- LaRh5SnP2 (P4/mmm): DFT (r2SCAN) PDOS(EF) of lanthanum 5d orbitals per eV per atom of La 0.33, PDOS(EF) of lanthanum 4f orbitals per eV per atom of La 0.071, PDOS(EF) of rhodium 4d orbitals per eV per atom of Rh 0.35, PDOS(EF) of tin 5s orbitals per eV per atom of Sn 0.11, PDOS(EF) of tin 5p orbitals per eV per atom of Sn 0.14, PDOS(EF) of phosphorus 3p orbitals per eV per atom of P 0.31
- Mg₂MnAl₃S₈ (No. 166): DFT (r2SCAN) PDOS(EF) of manganese 3d orbitals per eV per atom of Mn 0.58, PDOS(EF) of aluminum 3p orbitals per eV per atom of Al 0.004, PDOS(EF) of sulfur 3p orbitals per eV per atom of S 0.16
- Fe₃C (No. 182): DFT (r2SCAN) PDOS(EF) of iron 3d orbitals per eV per atom of Fe 0.64, PDOS(EF) of carbon 2p orbitals per eV per atom of C 0.17
- V₄Mn₂Ga₃C₃ (No. 15): DFT (r2SCAN) PDOS(EF) of vanadium 3d orbitals per eV per atom of V 0.83, PDOS(EF) of manganese 3d orbitals per eV per atom of Mn 0.49, PDOS(EF) of gallium 4s orbitals per eV per atom of Ga 0.015, PDOS(EF) of gallium 4p orbitals per eV per atom of Ga 0.12, PDOS(EF) of carbon 2p orbitals per eV per atom of C 0.049